| Formula | System | Functional | Remark | Most stable charge state for EF at the bixbyite In2O3 VBM [e] |
|---|---|---|---|---|
| N on O's site with added H near the interface of amorphous Al2O3 on bixbyite In2O3(001) | 2.5 Å into the bixbyite In2O3 from interface 1 | DFT-HSE06 | one site in one model; shallow levels aren't counted; the passivant doesn't stay bonded at the defect; includes a wider rearrangement of the stack; a more oxidized form may be more stable; its depth differs with its charge | 6 |